{"formula": "α-Al2O3", "sg": "R-3c", "case": "La on Al's site next to interstitial Cu, charge 0, spin 1/2, about C1 symmetry, nucleus: Cu with 3 O at 1.95 to 2.00 Å and 1 Al at 2.17 Å, part of the defect and with the most spin", "xc": "r²SCAN on HSE06 geometries", "remark": "not checked against measurements; this charge is never the stable one", "quadrupole coupling eQVzz/h of ⁶³Cu [MHz]": 13.7}